According to r²SCAN+rVV10, the reaction Si-CH3 + H2O → Si-OH + CH4 of one molecule with one Si-CH3 bond in amorphous SiC:H dielectric whose H atomic fraction is 42% (represented by Si40C44H60) (at one 1.85 Å bond picked for a low transition state, with the attacked Si bonded to 4 C, and the leaving C to 3 H and 1 Si at angles of 105°, 111° and 116° to the bond, with the molecule beside it, before it reacts) (remark: the glass is a bond-switching model) has a distance from the attacked Si to the leaving C of 1.85 Å, a distance from the attacked Si to the molecule's O of 3.37 Å, a distance from the molecule's O to the transferred H of 0.97 Å and a distance from the leaving C to the transferred H of 4.07 Å.
At the r²SCAN+rVV10 level, the reaction Si-C + NH3 → Si-NH2 + H-C of one molecule with one Si-C bond in non-crystalline SiOCN with 11 atom % H (represented by Si40O40N18C10H14) (at one 1.84 Å bond picked as typical, with the attacked Si bonded to 1 O and 3 C, and the leaving C to 2 H and 2 Si at angles of 105°, 109° and 114° to the bond, with the molecule beside it, before it reacts) (remark: the glass is a bond-switching model; other bonds change too) shows a distance from the attacked Si to the leaving C of 1.84 Å, a distance from the attacked Si to the molecule's N of 5.07 Å, a distance from the molecule's N to the transferred H of 1.02 Å and a distance from the leaving C to the transferred H of 4.32 Å.